compound & space group & case & method & result \\
\hline
Mg$_{2}$Sc$_{2}$O$_{5}$ & P6$_{3}$/mmc & uniaxial strain ε = -4.5% along [1-100] & GGA-PBEsol & strain energy 10.55 meV/atom; σ (uniaxial, tension positive) -5.671 GPa \\
Ni$_{3}$Al$_{5}$ & C2/m & (001) in-plane biaxial strain of +3%, no out-of-plane cell relaxation & PET-OMat-S (machine-learned potential) & strain energy 14.83 meV/atom; average of the two in-plane principal stresses (tension taken as positive) 5.370 GPa \\
In3GaTe4 & - & sheet, +0.75% uniaxial strain along a shortest lattice vector & GGA-PBEsol & strain energy 0.283 meV/atom; σ$_{2D}$ (uniaxial, tensile positive) 0.333 N/m \\
Cu4Ag2Al9 & C2/m & -0.75% uniaxial strain along [010] & EAM (force field) & strain energy 0.305 meV/atom; σ (uniaxial, tension positive) -0.853 GPa \\
GeAs$_{2}$Te$_{4}$ & R-3m & uniaxial strain ε = -1% along [11-20] & r2SCAN+rVV10 & strain energy 0.702 meV/atom; σ (uniaxial, tension positive) -0.832 GPa \\
3R-copper aluminum oxide & - & uniaxial strain ε = +3% along [1-100] & HSE06 hybrid DFT & strain energy 6.513 meV/atom \\
O3-type sodium cobalt oxide & - & uniaxial strain ε = -0.5% along [1-100] & WC & strain energy 0.197 meV/atom; σ (uniaxial, tension positive) -1.360 GPa \\
PbSiGe2 & Pmm2 & +0.75% biaxial strain in the (001) plane & PET-OMat-S (machine-learned potential) & strain energy 0.755 meV/atom; average of the two in-plane principal stresses (tension taken as positive) 0.564 GPa \\